Computed values

At the r2SCAN+rVV10//rev-vdW-DF2 level, the sublimation 1/2 Mg2(thd)2(dmamp)2(s) → MgC17H33NO3(g) (molecular crystal, space group P-1, 1 formula unit per primitive cell) (remark: the same calculation in rev-vdW-DF2 missed its lab check on differences between like compounds) shows a solid-to-gas enthalpy change at 298 K of 214.1 kJ/mol.
At the rev-vdW-DF2 level, solid Pt(C8H8F6NO2)2 (C8H8F6NO2 has SMILES COCCN=C(C=C([O-])C(F)(F)F)C(F)(F)F) (molecular crystal, space group P-1, 2 formula units per primitive cell, hypothetical packing copied from the Pd analogue, an ordered model of a disordered crystal) (remark: this method missed its lab check on differences between like compounds; this functional's sublimation energies depend on the pseudopotentials) shows a solid-to-gas enthalpy change at 298 K of 137.1 kJ/mol.